DFT results

Crystal & Space group & Case & Functional & Remark & Result \\
\hline
Ga3RuSc & Pm-3m, no. 221 & cadmium-on-gallium substitution (14-fold site), substitution level 1/18 & DFT (PBEsol) & - & density of states within about 0.4 eV of the Fermi level 0.379 states/eV per atom \\
Co12IrRu3Nb8 & R-3m, no. 166 & - & r2SCAN meta-GGA & - & density of states within about 0.4 eV of the Fermi level 1.401 states/eV per atom \\
ReUB3 & P6_3/mmc, no. 194 & - & r2SCAN+SOC & - & density of states within about 0.4 eV of the Fermi level 0.669 states/eV per atom \\
Mo2TiHfN2 & Pm, no. 6 & neutral titanium on the hafnium site, cell size N_atoms = 24 & TM & - & density of states within about 0.4 eV of the Fermi level 0.476 states/eV per atom \\
Hf3S3Se2Te & P3m1 & Br substituting for Te, 1 in 4 & r2SCAN+D3(BJ)-ATM & - & density of states within about 0.4 eV of the Fermi level 0.236 states/eV per atom \\
GaAl5AgSr & P4mm, no. 99 & - & HSE12s & - & density of states within about 0.4 eV of the Fermi level 0.243 states/eV per atom; energy of mixing from SrAgAl6 and SrAgGa6 in the P4/mmm structure -34.65 meV/atom \\
InPt5Ge & P4/mmm, no. 123 & - & MS-PBEl & - & density of states within about 0.4 eV of the Fermi level 0.461 states/eV per atom \\
Al5Ga & P-6m2, no. 187 & indium-on-gallium substitution, substitution level 1/4 & MS-B86bl & - & density of states within about 0.4 eV of the Fermi level 0.377 states/eV per atom \\
In3Se4 & - & sheet & rev-vdW-DF2 & - & density of states within about 0.4 eV of the Fermi level 0.187 states/eV per atom \\
Sr2Ag & Pnma & - & DFT-LDA & - & density of states within about 0.4 eV of the Fermi level 0.797 states/eV per atom \\
SnHfS2Te2 & P-3m1, no. 164 & - & HSE06+D3(BJ) & doubtful & density of states within about 0.4 eV of the Fermi level 0.140 states/eV per atom \\
Sn3Ni12Sb & P4/mmm, no. 123 & - & LAK & - & density of states within about 0.4 eV of the Fermi level 0.625 states/eV per atom \\
Ni4Pt5Fe4 & P-1, no. 2 & neutral nickel on the platinum site (next to 4 Fe and 8 Pt), cell size N_atoms = 26 & r2SCAN meta-GGA & - & density of states within about 0.4 eV of the Fermi level 0.663 states/eV per atom; spin polarisation near the Fermi level -57.97 %; net spin moment of the cell 36.06 μB; largest spin moment on one atom 3.347 μB \\
IrV3Zr2 & R-3m, no. 166 & tantalum-on-vanadium substitution, substitution level 1/12 & DFT-LDA & - & density of states within about 0.4 eV of the Fermi level 0.908 states/eV per atom \\
MoZr3C2N2 & P1, no. 1 & neutral carbon monovacancy (next to 1 Mo and 5 Zr), cell size N_atoms = 32 & r2SCAN meta-GGA & - & density of states within about 0.4 eV of the Fermi level 0.352 states/eV per atom \\
Al8N4P2SbAs & Pm & - & HSE06 hybrid DFT & - & density of states within about 0.4 eV of the Fermi level 0.122 states/eV per atom \\
α-MoB2 & P6/mmm & Lu substituting for Mo, 25% Lu & MS0 & - & density of states within about 0.4 eV of the Fermi level 0.371 states/eV per atom \\
MoCrCN & P-3m1, no. 164 & neutral molybdenum monovacancy (next to 6 C), cell size N_atoms = 32 & r2SCAN meta-GGA & - & density of states within about 0.4 eV of the Fermi level 0.304 states/eV per atom \\
HfZr3Sb2As2 & P3m1 & neutral Zr vacancy (site 2 of 3), 32-atom cell & HSE06 hybrid DFT & - & density of states within about 0.4 eV of the Fermi level 0.369 states/eV per atom \\
Pd3Sc3Mg2 & P6_3/mcm, no. 193 & neutral palladium on the magnesium site, cell size N_atoms = 32 & DFT (PBEsol) & - & density of states within about 0.4 eV of the Fermi level 0.752 states/eV per atom \\
Ni4RuTa & F-43m, no. 216 & neutral nickel monovacancy, cell size N_atoms = 24 & r2SCAN meta-GGA & - & density of states within about 0.4 eV of the Fermi level 1.054 states/eV per atom; spin polarisation near the Fermi level -30.97 %; net spin moment of the cell 8.043 μB; largest spin moment on one atom 0.691 μB \\
Mg2Pt9Ag & P4/mmm & Cu substituting for Mg, 1 in 4 & r2SCAN meta-GGA & - & density of states within about 0.4 eV of the Fermi level 0.759 states/eV per atom \\
D022 tantalum trialuminide & - & beryllium-on-aluminum substitution (site 1 of 2), substitution level 1/27 & DFT (PBEsol) & - & density of states within about 0.4 eV of the Fermi level 0.205 states/eV per atom \\
AgCu2AuSn2 & C2/c & Mg substituting for Ag, 1 in 6 & vdW-DF-cx & - & density of states within about 0.4 eV of the Fermi level 0.335 states/eV per atom \\